Calculated properties

crystal, symmetry, system, method, result, lab value
K3Si2F11, Cmme, -, r2SCAN+rVV10, D_calc 2.61 g/cm3; cohesive energy of the solid 4.78 eV/atom, -
Ta2BSe2, P63/mmc, -, r2SCAN+rVV10, D_calc 9.51 g/cm3; ΔE vs. competing phases 299 meV/atom; cohesive energy of the solid 6.30 eV/atom; total density of states (TDOS) at EF 0.37 per eV per atom, -
CaSiB3, I41/amd, -, r2SCAN, D_calc 2.59 g/cm3; ΔE vs. competing phases 18 meV/atom; cohesive energy of the solid 5.51 eV/atom; total density of states (TDOS) at EF 0.14 per eV per atom, -
NaTl2RhF6, Fm-3m, -, r2SCAN, D_calc 7.06 g/cm3; cohesive energy of the solid 3.78 eV/atom, "density 7 g/cm³ (elpasolite, powder)"
spherocobaltite (cobaltous carbonate), -, -, r2SCAN+U+rVV10, D_calc 4.27 g/cm3; ΔE vs. competing phases -169 meV/atom, density 4.208 g/cm³ (sphaerocobaltite)
ScBe, Pm-3m, -, r2SCAN, D_calc 2.80 g/cm3; cohesive energy of the solid 3.97 eV/atom; total density of states (TDOS) at EF 0.695 per eV per atom, -
Zn2Ni3RuO8, R-3m, -, r2SCAN, D_calc 6.16 g/cm3; ΔE vs. competing phases -14 meV/atom; cohesive energy of the solid 4.59 eV/atom; total density of states (TDOS) at EF 0.27 per eV per atom, -
GdScTa2B6, Pmn21, -, r2SCAN, D_calc 9.15 g/cm3; cohesive energy of the solid 6.83 eV/atom; total density of states (TDOS) at EF 0.33 per eV per atom, -
Mg2SiS4, I-4, -, r2SCAN, D_calc 2.18 g/cm3; ΔE vs. competing phases 94 meV/atom; cohesive energy of the solid 4.08 eV/atom, -
Sr2Ca5N10, C2/m, nonmagnetic calculation, r2SCAN, D_calc 3.10 g/cm3; cohesive energy of the solid 4.32 eV/atom; total density of states (TDOS) at EF 0.39 per eV per atom, -
iron monosilicide, P6/mmm, -, r2SCAN, D_calc 5.38 g/cm3; cohesive energy of the solid 4.81 eV/atom; total density of states (TDOS) at EF 0.496 per eV per atom, FeSi (P213): density 6.16 g/cm³ (X-ray)
mercury monoxide, R-3, -, r2SCAN+rVV10, D_calc 9.65 g/cm3; cohesive energy of the solid 2.11 eV/atom, "HgO (Pnma): cohesive energy 400 kJ/mol (heats of formation); HgO (montroydite, Pnma): density 11.21 g/cm³ (298 K, X-ray density)"